Relaxed structures from a DFT study of gaseous Y(OEt)3; name: triethoxoyttrium

They can include metastable forms and fragments. An ion may have rearranged or come apart. Learned potentials proposed many of the starting structures.

The neutral form of Y(OEt)3 (6 C, 15 H, 3 O and 1 Y atoms, singlet), relaxed in ωB97X-D3(BJ):
25
pbc="F F F"
Y 0.153 0.134 -0.419
C 3.736 0.817 -2.527
C 2.295 1.138 -2.907
O 1.398 0.739 -1.914
H 4.011 1.33 -1.591
H 4.437 1.138 -3.315
H 3.862 -0.268 -2.375
H 2.048 0.638 -3.865
H 2.199 2.228 -3.087
C -1.43 1.583 3.168
C -0.037 1.782 2.582
O 0.103 1.14 1.35
H -2.197 1.991 2.49
H -1.638 0.51 3.313
H -1.529 2.09 4.143
H 0.164 2.866 2.468
H 0.719 1.397 3.293
C -2.673 -2.792 0.556
C -1.935 -2.565 -0.759
O -1.062 -1.477 -0.684
H -1.958 -2.988 1.371
H -3.36 -3.652 0.484
H -3.262 -1.9 0.826
H -2.671 -2.4 -1.571
H -1.373 -3.48 -1.029

The cation of Y(OEt)3 (6 C, 15 H, 3 O and 1 Y atoms, charge +1, doublet), relaxed in ωB97X-D3(BJ):
25
pbc="F F F"
Y 0.354 -2.078 0.552
C 1.982 0.558 -1.838
C 1.644 -0.857 -2.276
O 1.045 -1.592 -1.223
H 1.075 1.104 -1.532
H 2.453 1.118 -2.661
H 2.684 0.548 -0.989
H 2.552 -1.39 -2.605
H 0.948 -0.844 -3.134
C 0.309 1.651 2.19
C 0.944 0.391 2.752
O 0.615 -0.744 1.968
H 0.643 1.83 1.155
H -0.791 1.576 2.203
H 0.592 2.527 2.794
H 2.042 0.494 2.78
H 0.604 0.212 3.786
C -2.118 0.111 -0.757
C -2.784 -1.156 -0.268
O -1.955 -2.119 0.231
H -1.539 0.586 0.051
H -2.875 0.831 -1.101
H -1.444 -0.109 -1.6
H -3.437 -1.662 -1.023
H -3.541 -0.987 0.544

The anion of Y(OEt)3 (6 C, 15 H, 3 O and 1 Y atoms, charge -1, doublet), relaxed in ωB97X-D3(BJ):
25
pbc="F F F"
Y 1.11 -0.845 0.122
C 3.525 1.353 -2.703
C 2.044 0.971 -2.654
O 1.739 0.209 -1.546
H 3.798 1.932 -1.806
H 3.756 1.96 -3.598
H 4.151 0.446 -2.72
H 1.789 0.427 -3.592
H 1.438 1.905 -2.672
C -1.414 1.243 2.647
C 0.113 1.333 2.582
O 0.647 0.458 1.66
H -1.852 1.478 1.663
H -1.724 0.22 2.916
H -1.829 1.946 3.393
H 0.396 2.383 2.343
H 0.523 1.133 3.597
C -2.796 -2.088 0.57
C -1.796 -2.569 -0.484
O -0.552 -1.992 -0.323
H -2.43 -2.332 1.58
H -3.787 -2.558 0.431
H -2.915 -0.994 0.512
H -2.209 -2.345 -1.493
H -1.724 -3.677 -0.425
